[an optimally tuned hybrid (PBE-based)] silver scandium sulfide AgScS2 [Fd-3m]: tuned fraction of short-range exact exchange = 27.1 %, quadratic spread of the Wannier function used to tune the functional = 2.25 Å²
[an optimally tuned hybrid (PBE-based)] Fr2PoO3 [P21/c]: tuned fraction of short-range exact exchange = 23.0 %, quadratic spread of the Wannier function used to tune the functional = 2.60 Å²
[an optimally tuned hybrid (PBE-based)] Nb2O3BrCl3 [Pna2_1]: tuned fraction of short-range exact exchange = 43.6 %, quadratic spread of the Wannier function used to tune the functional = 1.84 Å²
[an optimally tuned hybrid (PBE-based)] TeO2 [Fdd2]: tuned fraction of short-range exact exchange = 21.9 %, quadratic spread of the Wannier function used to tune the functional = 1.04 Å²
[an optimally tuned hybrid (PBE-based)] potassium silver scandium oxide KAgSc2O4 [P-3m1]: tuned fraction of short-range exact exchange = 27.1 %, quadratic spread of the Wannier function used to tune the functional = 1.20 Å²
[an optimally tuned hybrid (PBE-based)] CuPt-ordered GaAlAs2 [R3m]: tuned fraction of short-range exact exchange = 30.6 %, quadratic spread of the Wannier function used to tune the functional = 3.02 Å²
[an optimally tuned hybrid (PBE-based)] Sr2ZnSi2O7 [P-42_1m]: tuned fraction of short-range exact exchange = 34.6 %, quadratic spread of the Wannier function used to tune the functional = 1.04 Å²
[an optimally tuned hybrid (PBE-based)] defect chalcopyrite CdAl2Se4: tuned fraction of short-range exact exchange = 36.1 %, quadratic spread of the Wannier function used to tune the functional = 2.71 Å²
[an optimally tuned hybrid (PBE-based)] trigonal Mg3As2: tuned fraction of short-range exact exchange = 28.2 %, quadratic spread of the Wannier function used to tune the functional = 3.32 Å²
[an optimally tuned hybrid (PBE-based)] rubidium palladium carbide Rb2PdC2 [P-3m1]: tuned fraction of short-range exact exchange = 26.4 %, quadratic spread of the Wannier function used to tune the functional = 1.57 Å²
[an optimally tuned hybrid (PBE-based)] Ruddlesden-Popper Ba2SnO4 [I4/mmm]: tuned fraction of short-range exact exchange = 23.4 %, quadratic spread of the Wannier function used to tune the functional = 1.52 Å²
[an optimally tuned hybrid (PBE-based)] rubidium zirconium sulfide Rb2ZrS3 [Cmcm]: tuned fraction of short-range exact exchange = 32.1 %, quadratic spread of the Wannier function used to tune the functional = 2.26 Å²
[an optimally tuned hybrid (PBE-based)] LiZn2BO4 [Pmc2_1]: tuned fraction of short-range exact exchange = 31.7 %, quadratic spread of the Wannier function used to tune the functional = 0.91 Å²
[an optimally tuned hybrid (PBE-based)] TlGeBrF2 [P21/m]: tuned fraction of short-range exact exchange = 37.3 %, quadratic spread of the Wannier function used to tune the functional = 1.99 Å²
[an optimally tuned hybrid (PBE-based)] mullite-type Bi2Al4O9: tuned fraction of short-range exact exchange = 33.2 %, quadratic spread of the Wannier function used to tune the functional = 1.06 Å²
[an optimally tuned hybrid (PBE-based)] TlSnBrF2 [Ima2]: tuned fraction of short-range exact exchange = 36.4 %, quadratic spread of the Wannier function used to tune the functional = 2.23 Å²